Computed values

| crystal | symmetry | case | theory | remark | ΔEf [eV] |
|---|---|---|---|---|---|
| Mo₃Ta₄ | No. 166 | neutral Mo on the Ta site (site 2 of 2), Mo-rich environment, 28 atoms per supercell | DFT (PBEsol) | - | -0.1 |
| Pb₆S₄SeTe | No. 8 | neutral missing Pb atom (next to 5 S), 36-atom supercell, elemental reference states | vdW-DF | doubtful: it includes the strain energy of another functional's geometry | 2.2 |
| CuHfMgZn | No. 216 | neutral Hf on the Cu site, 32-atom supercell, elemental reference states | mBEEF | doubtful: it includes the strain energy of another functional's geometry | 1.8 |
| Cu₄Te₄Ti | No. 121 | neutral Li interstitial, 36-atom supercell, elemental reference states | PET-OMat-S (machine-learned potential) | - | -0.9 |
| S₅Se₅Ta₂W₃ | No. 8 | neutral missing S atom (site 2 of 5), 30-atom supercell, elemental reference states | r²SCAN+D3(BJ)-ATM | - | 3.5 |
| CdMgO₈Zn₆ | No. 156 | neutral missing Zn atom (site 2 of 2), 32-atom supercell, elemental reference states | WC | doubtful: it includes the strain energy of another functional's geometry | 6.1 |
| HfTi2N3 | P4/nmm | neutral N vacancy (next to 1 Hf and 5 Ti), 48-atom cell, from the pure elements | DFT (r2SCAN) | - | 3.2 |
| Ge₆Se₈Sn | - | neutral missing Se atom (next to 2 Ge and 1 Sn) in a sheet, 30-atom supercell, elemental reference states | hybrid DFT (HSE06) | doubtful: it includes the strain energy of another functional's geometry | 1.3 |